Calculated properties

Crystal & Space group & Theory & net magnetic moment μ [μ_B/atom] \\
\hline
Ce2O2Te & P-3m1 & DFT-LDA & 0.36 \\
Ni-Au-Zn-Cu compound Ni6Au3Zn2Cu & C2/m & rev-vdW-DF2 & 0.14 \\